r²SCAN+rVV10 run on PrCuGe2 (Cmcm), (131) surface finished: surface energy = 1.09 J/m²
DFT (r2SCAN) run on Cs2NaGdCl6 (Fm-3m), (100) surface finished: surface energy = 0.23 J/m²
DFT (r2SCAN) run on Cs₂K₄Zn₂O₅(2 0 1) (C2/m) finished: surface energy = 0.42 J/m²
DFT (r2SCAN) run on Bi16HfO19(SO3)7 (P1), (01-1) surface finished: surface energy = 0.47 J/m²
DFT (r2SCAN) run on W₃Al₂GeSi₃(1 0 0) (C2) finished: surface energy = 2.30 J/m²
r²SCAN+rVV10 run on Y₄Se₇(1 0 3) (P-42m) finished: surface energy = 0.81 J/m²
DFT (r2SCAN) run on ScAg₂Sn(0 0 1) (P4/mmm) finished: surface energy = 0.88 J/m²
DFT (r2SCAN) run on V₃GaN(1 3 0) (Cmcm) finished: surface energy = 1.77 J/m²
DFT (r2SCAN) run on langasite-type Sr₃Fe₃TaSi₂O₁₄(10-10) finished: surface energy = 0.93 J/m²
DFT (r2SCAN) run on Pd8AgAu2 (C2/m), (010) surface finished: surface energy = 1.57 J/m²
r²SCAN+rVV10 run on ThWSi₂(0 0 1) (Pnma) finished: surface energy = 2.02 J/m²
DFT (r2SCAN) run on lanthanum titanium oxynitride(1 1 2) (I2₁2₁2₁) finished: surface energy = 1.35 J/m²
DFT (PBEsol) run on MoCoP₂(10-12) (P6₃/mmc), treated as non-magnetic finished: surface energy = 2.16 J/m²
DFT (r2SCAN) run on BaBi₃(1 1 0) (Pm-3m) finished: surface energy = 0.31 J/m²
DFT (r2SCAN) run on delta′-LiAl₃(2 2 1) (Pm-3m) finished: surface energy = 0.91 J/m²
DFT (r2SCAN) run on HoCo2Si2 (I4/mmm), (104) surface, no spin finished: surface energy = 2.04 J/m²